First-principles data

Compound & Case & Method & Remark & Q_Bader of In (ground state) [e] & In Bader charge (core-hole state, incl. hole charge) [e] \\
\hline
clean amorphous InGaZnO4 surface & surface In atom (bonded to 4 O, and to F of the adsorbate; 1.0 Å below the adsorbate-free surface's top heavy atom) beside intact adsorbed XeF2, surface coverage 0.86 nm⁻² & r2SCAN on r2SCAN+rVV10 geometries & one small patch, and a learned potential made the glass; at best metastable, as a reacted form is lower & 1.86 & 2.31 \\